Calculated properties

Q: What does HSE06 give for LaNa₃S₃ (space group R-3, rhombohedral)?
A: The computed smallest direct gap is 4.122 eV and the median of the optical transition energies is 6.856 eV.